According to r²SCAN+rVV10, the (100) surface of CdO (space group Fm-3m) has an ionization energy of 5.0 eV.
According to r2SCAN, the (11-1) surface of Ta2N3F (space group P-1) has an ionization energy of 7.1 eV.